DFT results

RuO4 adsorbed on hydroxylated monoclinic ZrO2(-111), with 4.5 bridging OH per nm², coverage 0.75 per nm², intact by r2SCAN+rVV10 (remark: not checked against measurements; a bond of the surface opens) => adsorption energy (negative if bound) -1.44 eV
HF adsorbed on F-precovered Mo(110) with 7.1 F atoms per nm², slab cell with a surface area of 1.12 nm² by r2SCAN+rVV10//rev-vdW-DF2 (remark: the same calculation in rev-vdW-DF2 missed its lab check on clean surfaces; the layer rearranges into a higher form than its reference, and a lower one may exist; an adsorbed state may be short-lived) => adsorption energy E_ads (negative = bound) -0.55 eV, adsorption energy difference from the bare surface (positive if weaker) -0.14 eV
HBr adsorbate on the silicon-terminated (111) face of C54-structured TiSi2 already covered by 18.4 additional silicon atoms per square nanometer, slab cell with a surface area of 1.36 nm² by optB88-vdW//rev-vdW-DF2 (remark: the same calculation in rev-vdW-DF2 missed its lab check on clean surfaces; the surface itself rearranges; the layer rearranges into a lower form than its reference; an adsorbed state may be short-lived; the layer is metastable) => adsorption energy E_ads (negative = bound) -1.00 eV, adsorption energy difference from the bare surface (positive if weaker) -0.71 eV
adsorbed HfCl4 on θ-phase TaN(0001) with every next-layer N site taken by NH, adsorbed as the whole molecule, 1.12 per square nanometre by rev-vdW-DF2 (remark: not checked against measurements; an idealized termination) => adsorption energy (negative if bound) -1.13 eV
Ta(NMe2)5 adsorbed on chlorinated rutile TiO2(110), with 2.6 terminal Cl and 2.6 bridging Cl per nm², adsorbed as the whole molecule, 0.87 per square nanometre by rev-vdW-DF2//r2SCAN+rVV10 (remark: not checked against measurements; the gap nearly closes, so it's sensitive to the cell and method; depends on the slab's thickness) => adsorption energy (negative if bound) -1.24 eV
SiMe(NMe2)3 adsorbed on α-cristobalite SiO2(101) with 4.9 single silanols per nm², coverage 0.61 per nm², intact by rev-vdW-DF2//r2SCAN+rVV10 (remark: the same calculation in r2SCAN+rVV10 missed its lab check) => adsorption energy (negative if bound) -0.94 eV
SiH2(NHtBu)2 adsorbed on bare Ir(111), adsorbed as the whole molecule, 0.63 per square nanometre by r2SCAN+rVV10 (remark: this method missed its lab check; at best metastable, as a reacted form is lower in r2SCAN+rVV10) => adsorption energy (negative if bound) -0.94 eV
acetic acid adsorbed on bare α-MoO3(010), adsorbed as the whole molecule, 0.77 per square nanometre by ωB97M-V//r2SCAN+rVV10 => adsorption energy (negative if bound) -0.52 eV